DFT results

Crystal & Symmetry & Case & Method & Remark & Result \\
\hline
Hf₄Mn₂Fe₃Co₃ & P1̄ & - & DFT-HSE06 & - & net magnetic moment μ 1.21 Bohr magnetons per atom \\
Cr2ZrS4 & C2/m & spins ferromagnetic & DFT (LDA) & - & DOS near E_F (about ±0.4 eV) 0.545 states/eV per atom; spin polarization near E_F 21.70 %; largest on-site spin moment 2.968 μ_B \\
WMoRuCo₅ & C2 & - & PET-OMat-S (machine-learned potential) & - & shear modulus (VRH average) 127.6 GPa; isotropic Young's modulus in the Voigt–Reuss–Hill (VRH) scheme 326.2 GPa; maximum zone-centre phonon frequency ω_max of the modelled cell 291.2 cm-1; total energy with respect to the Amm2-ordered phase -0.020 meV atom⁻¹; Poisson's ratio (Voigt–Reuss–Hill average) 0.278; longitudinal wave speed c_L in a polycrystal 5.967 km/s \\
Ruddlesden–Popper Sr₃V₂O₇ & - & 1.5 GPa & DFT-PBEsol & doubtful & volume 12.0 Å^3/atom \\
TiMo₃ & R3̄m & +3% (112̄0) biaxial strain, out-of-plane dimension fixed & optB88-vdW & - & DOS near E_F (about ±0.2 eV) 0.853 states/eV per atom; Fermi velocity averaged over the Fermi surface 5.125 10⁵ m/s \\
CaLa₂MnO₆ & R3̄ & - & MACE-MPA-0+D3(BJ) (machine-learned potential) & - & volume 13.1 Å^3/atom \\
GaGeBi₂ & Fm3̄m & - & rMS-RPBEl & - & volume 24.7 Å^3/atom \\
Hf₄Rh₄Sb₃As & P4̄3m & - & DFT (LDA) & doubtful: it includes the strain energy of another functional's geometry & formation energy from the elements -0.96 eV atom⁻¹ \\
K2BaIrO5 & Immm & -0.5% biaxial strain in the (001) plane & vdW-DF-cx & - & calculated energy band gap 0.00 eV \\
C₃₈H₂₂ & P2₁/c & 2 GPa & rVV10 & doubtful: two programs disagree under rVV10 & hole effective mass (harmonic mean over directions) 2.453 mₑ \\
CS14 & R-3m & - & r2SCAN+D3(BJ) & - & electron effective mass m* 0.58 mₑ \\
HfPtSe₄ & C2/m & - & vdW-DF-cx & - & DOS near E_F (about ±0.2 eV) 0.141 states/eV per atom \\
VNi & P4/mmm & -0.5% strain applied along the [001] axis & DFT-PBEsol & - & calculated energy band gap 0.00 eV \\
Ba₃NiN₂O & P4/mmm & - & LDA+U & - & net magnetic moment μ 0.29 Bohr magnetons per atom \\
Co₂AlSn & P4/mmm & P4/mmm site ordering, fraction of unlike pairs = 33% & PBEsol+DMFT & - & long-time d-shell moment in the paramagnet (maximum over sites) 0.362 μ_B; maximum instantaneous local moment of a d shell 1.348 μ_B; mass enhancement m*/m 1.697 \\
Y₂SnC & P6₃/mmc & -3.6% strain applied along the [112̄0] axis & DFT-HSE06 & - & volume 21.9 Å^3/atom \\